DFT results

Substitutional O on the As site at the B-core 90° Shockley partial in boron arsenide (F-43m) (Burgers vector 1/6⟨112⟩, line along ⟨110⟩, glide plane (111), core structure: glide set, with the double-period reconstruction, one defect per 13.5 Å of line) was studied in r²SCAN (remark: not checked against measurements), where its charge transition level ε(+1/0) in the bulk, relative to the VBM equals 0.07 eV and its charge transition level ε(0/-1) in the bulk, relative to the VBM equals 0.67 eV.

As replacing Ga at a full screw dislocation in gallium arsenide (F-43m) (Burgers vector 1/2⟨110⟩, line along ⟨110⟩, core structure: glide set, reconstructed with a double period, one defect per 16.0 Å of line) was studied in r²SCAN (remark: not checked against measurements), where its +2/+1 charge-state transition energy at the dislocation core, referenced to the bulk valence band edge equals 0.26 eV, its +1/0 charge-state transition energy at the dislocation core, referenced to the bulk valence band edge equals 0.37 eV, its 0/-2 charge-state transition energy at the dislocation core, referenced to the bulk valence band edge equals 0.67 eV, its charge transition level ε(+2/+1) in the bulk, relative to the VBM equals 0.22 eV and its charge transition level ε(+1/0) in the bulk, relative to the VBM equals 0.61 eV.